First-principles data

Within DD-PBE0 on HSE06 geometries, an Al monovacancy in corundum (Al2O3) (charge -2, spin 1/2, about C1 symmetry, nucleus: Al with 6 O at 1.84 to 1.99 Å, 1.99 Å from the atom with the most spin) (remark: the isotropic part lacks core polarization) is found to have a ²⁷Al Fermi contact coupling A_iso of -12.1 MHz and a ²⁷Al anisotropic hyperfine constant b (A∥ = a + 2b) of 1.04 MHz.
O on N's site next to a vacancy of N in wurtzite AlN (P63mc) (charge +1, spin 1/2, about Cs symmetry, nucleus: Al with 3 N at 1.88 to 1.92 Å, 2.92 Å from the atom with the most spin) was studied in r²SCAN on HSE06 geometries (remark: the isotropic part lacks core polarization), where its ²⁷Al Fermi contact coupling A_iso equals 31.6 MHz and its ²⁷Al anisotropic hyperfine constant b (A∥ = a + 2b) equals 8.98 MHz.